| crystal | symmetry | theory | bulk modulus [GPa] |
|---|---|---|---|
| hexagonal IrCu₁₅ | P6̄m2 | PBEsol | 178 |
| ZrPt2Sn | P42/mmc | PBEsol | 136 |